Computed values

According to r2SCAN+rVV10, orthorhombic MoO2(OH) [Ama2] has a formation energy of -1.71 eV/atom.

At the r2SCAN level, trigonal CaPt(CN)2 [P-3m1] shows a formation energy of -0.17 eV/atom.

At the r2SCAN level, orthorhombic Li2PuO3 [Cmmm] shows a formation energy of -2.75 eV/atom.

According to PBE, orthorhombic LuAsO4 [Cmcm] has a formation energy of -2.25 eV/atom.

According to r2SCAN+U, monoclinic LiFeWO4Cl [P2_1/m] has a formation energy of -2.02 eV/atom.

At the r2SCAN level, V2MoSi [P42/mmc] shows a formation energy of -0.49 eV/atom.

At the r2SCAN level, ThGaAl [P63/mmc] shows a formation energy of -0.64 eV/atom.

According to r2SCAN, cubic TaReTe [F-43m] has a formation energy of 0.11 eV/atom.

According to r2SCAN+rVV10, monoclinic Mn2SbF7 [Cm] has a formation energy of -2.69 eV/atom.

At the PBE level, orthorhombic BaCd2P2 [Pnnm] shows a formation energy of -0.51 eV/atom.

According to r2SCAN, RuIrGaGe2 [P-4c2] has a formation energy of -0.37 eV/atom.

According to r2SCAN, tetragonal Ba2PbO4 [P4_2/ncm] has a formation energy of -2.22 eV/atom.

According to r2SCAN0, tetragonal SrBeF4 [I4_1/a] has a formation energy of -4.00 eV/atom.

At the r2SCAN+rVV10 level, orthorhombic Ca3SnH2 [Cmcm] shows a formation energy of -0.77 eV/atom.

According to r2SCAN+U, Mn2SnO6 [C2/m] has a formation energy of -1.83 eV/atom.

At the r2SCAN level, orthorhombic Rb3IO5 [Cmcm] shows a formation energy of -1.24 eV/atom.

According to r2SCAN+rVV10, K2Te5 [Cmce] has a formation energy of -0.59 eV/atom.

At the r2SCAN level, Lu12Ni2Pb3 [I4/mmm] shows a formation energy of -0.33 eV/atom.

At the r2SCAN level, cubic Ba2AgSbO6 [Fm-3m] shows a formation energy of -1.88 eV/atom.

According to r2SCAN, hexagonal Zr5Cu3 [P6_3/mcm] has a formation energy of -0.04 eV/atom.

At the PBE+U level, monoclinic NaV2F6 [C2/m] shows a formation energy of -3.13 eV/atom.

According to r2SCAN, Rb2KScF6 [I4/m] has a formation energy of -3.57 eV/atom.

At the r2SCAN level, monoclinic Rb2WO4 [C2/m] shows a formation energy of -2.36 eV/atom.

According to r2SCAN+rVV10, KEuGeS4 [P21] has a formation energy of -1.31 eV/atom.